Calculated properties

formula & system & functional & remark & vertical level above valence band of 4H-SiC (charge +2 to +1) [eV] & relaxation energy after the vertical transition (charge +2 to +1) [eV] & vertical level above valence band of 4H-SiC (charge +1 to +2) [eV] & relaxation energy after the vertical transition (charge +1 to +2) [eV] & mass-weighted displacement ΔQ between the charge states (+2/+1) [amu^½ Å] \\
\hline
regular carbon-carbon bond close to the polar-face 4H-SiC/SiO2 interface in model 4 & 1.1 Å into the 4H-SiC from interface 1, the Si face, (0001), of 4H-SiC against SiO2, at a site bonded to 1 C + 3 Si & hybrid DFT (HSE06) & one site in one model; a metastable level; the defect moves or rebonds away from this site; this method missed its lab check & 1.56 & 0.48 & 0.49 & 0.58 & 0.9 \\